Calculated properties

## monoclinic CdHg4ZnSe6 (space group Cm, no. 8), (010) facet, 19.2 Å film
PBE+D3(BJ) results
CBM depth below vacuum: 4.9 eV

## NaCl-type scandium monophosphide, (001) facet, 5.3 Å film
rSCAN results
calculated E_g: 0.0 eV
observed: bulk ScP (Fm-3m): band gap 1.1 eV (p to d gap)

## trigonal Si2CGe (space group P3m1, no. 156), neutral v_{Si} (4-fold site), 36-atom cell, from the pure elements
LDA results
remark: doubtful: it includes the strain energy of another functional's geometry
energy of formation: -0.5 eV

## trigonal gallium monoarsenide (GaAs) (space group P-3m1, no. 164), Zn_{Ga}, 1 in 18
PBE results
substitutional energy: 0.2 eV

## Ba2FeNiF8 (space group Cm)
PBE results
cell volume per atom: 15 A^3/atom

## hexagonal lanthanum sesquioxide, P_{O} (4-fold site), 16.7% P
HSE06+D4 results
calculated max. energy gap near E_F: 1.470 eV
calculated E_gap (HOMO-LUMO): 0.000 eV
observed: undoped La2O3 (P-3m1): band gap 5.4 eV

## orthorhombic Na9SbP2 (space group Immm, no. 71)
r2SCAN results
remark: doubtful: it includes the strain energy of another functional's geometry
E_f: -0.5 eV per atom

## NaYS2 (space group R-3m)
optB88-vdW results
calculated direct band gap: 3.156 eV